Simulation summary

Within r2SCAN meta-GGA, a Ga atom (bonded to 4 O at 1.78 to 1.86 Å) in a-InGaZnO4 model prepared by cooling at 270 K/ps (defect-free, quenched sample 7) (remark: such values missed their lab check; a learned potential made the glass) is found to have a quadrupole interaction constant C_Q of the ⁷¹Ga nucleus of -15.0 MHz and an electric field gradient asymmetry parameter of 0.03.